Computed values

cadmium sulphide (space group F-43m), under uniaxial tension along [100], all other stress components relaxed / DFT (r2SCAN) / Cd-S bond length (most elongated bond of this type) under a tensile strain of 0% 2.544 Å / Cd-S bond length (most elongated bond of this type) under a tensile strain of 1% 2.545 Å / Cd-S bond length (most elongated bond of this type) under a tensile strain of 2.5% 2.548 Å / Cd-S bond length (most elongated bond of this type) under a tensile strain of 5% 2.552 Å / Cd-S bond length (most elongated bond of this type) under a tensile strain of 7.5% 2.558 Å / Cd-S bond length (most elongated bond of this type) under a tensile strain of 10% 2.566 Å